When Zn$_{3}$K$_{2}$P$_{2}$Br$_{2}$ (Ima2, orthorhombic) (+3% shear strain between [001] and [100]) is calculated with PBE, the electron band mass is 0.28 m_0.
We ran PBEsol on BiNbLi$_{2}$O$_{6}$ (R3, rhombohedral) and found that its electron band mass is 0.62 m_0.
We ran LDA on fluorite-type barium chloride (+0.5% uniaxial strain along [001]) (remark: doubtful) and found that its electron band mass is 0.84 m_0.
When Al$_{5}$GaAs$_{6}$ (Pmm2, orthorhombic) (-3% biaxial strain in the (001) plane) is calculated with PBE+D4, the electron band mass is 0.34 m_0.
When GeSi$_{2}$ (Cm, monoclinic) (+1.6% uniaxial strain along [010]) is calculated with GFN1-xTB (tight binding) (remark: doubtful), the electron band mass is 0.36 m_0.
We ran PBE+D3 on Zn$_{2}$HgCdS$_{4}$ (P3m1, trigonal) and found that its electron band mass is 0.11 m_0.
We ran mBJ on Al$_{3}$GaN$_{4}$ (P3m1, trigonal) (+3% biaxial strain in the (0001) plane) and found that its electron band mass is 0.31 m_0.
We ran PBE on BAlAsSb (P3m1) and found that its electron band mass is 0.26 m_0.
We ran SCAN on Ti$_{2}$HfPb$_{3}$O$_{9}$ (Pmm2, orthorhombic) (remark: doubtful) and found that its electron band mass is 1.24 m_0.
When NbGaPb$_{2}$O$_{6}$ (P4/mmm, tetragonal) (+1% biaxial strain in the (100) plane) is calculated with PBE (remark: doubtful), the electron band mass is 0.41 m_0.
When CaTiO3 (P4mm) is calculated with GLLB-SC, the electron band mass is 0.79 m_0.
We ran PBEsol on Al$_{2}$InAs$_{2}$P (P3m1, trigonal) (remark: doubtful) and found that its electron band mass is 0.10 m_0.
We ran PBEsol+D3(BJ) on Al$_{3}$Se$_{2}$S (Cm, monoclinic) (remark: doubtful) and found that its electron band mass is 0.44 m_0.
We ran PBEsol on TaAg$_{2}$SbO$_{6}$ (R-3, rhombohedral) (+5.4% shear strain between [1-100] and [0001]) (remark: doubtful) and found that its electron band mass is 0.29 m_0.
When Zn$_{5}$MgSe$_{3}$Te$_{3}$ (P3m1, trigonal) is calculated with PBEsol, the electron band mass is 0.10 m_0.
When CoCdF$_{4}$ (Cmmm, orthorhombic) is calculated with PBE+U, the electron band mass is 0.47 m_0.
When hexagonal boron nitride (+2.4% biaxial strain in the (0001) plane) is calculated with rev-vdW-DF2, the electron band mass is 0.52 m_0.
When ZnMgNBr (R3m, rhombohedral) (at 1 GPa) is calculated with RPBE+D3, the electron band mass is 0.16 m_0.
We ran PBEsol+D3 on SnGe$_{2}$SiO$_{8}$ (C2/m, monoclinic) and found that its electron band mass is 0.25 m_0.
When GeSi$_{13}$ (R3m, rhombohedral) (-1% biaxial strain in the (0001) plane) is calculated with PBE, the electron band mass is 0.27 m_0.
We ran r2SCAN+D3(BJ) on Al$_{8}$Te$_{4}$Se$_{3}$S (P3m1, trigonal) (-3.6% biaxial strain in the (0001) plane) (remark: doubtful) and found that its electron band mass is 0.61 m_0.
When PbAs$_{2}$S$_{4}$ (Pnma, orthorhombic) (at 2 GPa) is calculated with LDA, the electron band mass is 0.24 m_0.
We ran PBE+D3(BJ) on Ga$_{3}$InS$_{4}$ (P3m1, trigonal) and found that its electron band mass is 0.18 m_0.
When Cs$_{2}$SiBrI$_{5}$ (I4mm, tetragonal) is calculated with vdW-DF, the electron band mass is 0.34 m_0.
When Cd$_{4}$Mg$_{2}$Se$_{3}$Te$_{3}$ (P3m1, trigonal) is calculated with GLLB-SC, the electron band mass is 0.14 m_0.
We ran r2SCAN on AlB$_{2}$N$_{3}$ (Cmc2$_{1}$, orthorhombic) (at 8 GPa) and found that its electron band mass is 0.84 m_0.
We ran PBE on a 2D sheet of Sn$_{2}$SiGeSe$_{8}$ (+2.4% biaxial strain in its plane) (remark: doubtful: the gap is so narrow that the bands may be inverted) and found that its electron band mass is 0.55 m_0.
When CaPbSb$_{4}$O$_{12}$ (P-31m, trigonal) is calculated with PBEsol, the electron band mass is 0.39 m_0.
We ran r2SCAN on SnGeS$_{2}$ (Cmc2$_{1}$, orthorhombic) and found that its electron band mass is 0.28 m_0.
We ran r2SCAN+rVV10 on Ge$_{2}$SSe (P4/nmm, tetragonal) and found that its electron band mass is 0.14 m_0.
We ran PBEsol on HfSi2O6 (C222) (at 2 GPa) and found that its electron band mass is 0.56 m_0.
When Bi$_{4}$K$_{2}$S$_{7}$ (C2/c, monoclinic) is calculated with PBEsol, the electron band mass is 1.04 m_0.